Simulation summary

According to DFT-r2SCAN, GeSiO4 (space group P3_121) has a Frohlich binding (hole) of 583 meV and a Frohlich binding (electron) of 144 meV.
At the DFT-r2SCAN level, Ag2CdGeS4 (space group Pna2_1) shows a Frohlich binding (hole) of 37 meV and a Frohlich binding (electron) of 14 meV.
At the DFT-r2SCAN level, cubic Hf3N4 (space group I-43d) shows a Frohlich binding (hole) of 67 meV and a Frohlich binding (electron) of 48 meV.
According to DFT-r2SCAN, Mg2CdSeS2 (space group Cmc2_1) has a Frohlich binding (hole) of 84 meV and a Frohlich binding (electron) of 32 meV.
At the DFT-r2SCAN level, Tm2MgSe4 (space group Fd-3m) shows a Frohlich binding (hole) of 54 meV and a Frohlich binding (electron) of 37 meV.
At the DFT-r2SCAN level, wurtzite MgTe shows a Frohlich binding (hole) of 47 meV and a Frohlich binding (electron) of 20 meV.
According to DFT-r2SCAN, YAgO2 (space group P63/mmc) has a Frohlich binding (electron) of 87 meV.
According to DFT-r2SCAN, Li4Ta3NbO12 (space group R3) has a Frohlich binding (hole) of 405 meV and a Frohlich binding (electron) of 284 meV.
According to DFT-r2SCAN, Ba(PF6)F (space group P-1) has a Frohlich binding (hole) of 774 meV and a Frohlich binding (electron) of 198 meV.
At the DFT-r2SCAN level, CuBe2GaSe4 (space group I-42m) shows a Frohlich binding (hole) of 23 meV and a Frohlich binding (electron) of 19 meV.
According to DFT-r2SCAN, RbNa2SmI6 (space group R3) has a Frohlich binding (hole) of 111 meV and a Frohlich binding (electron) of 172 meV.
According to DFT-r2SCAN, rock-salt PbSe (space group Fm-3m) has a Frohlich binding (hole) of 9 meV and a Frohlich binding (electron) of 10 meV.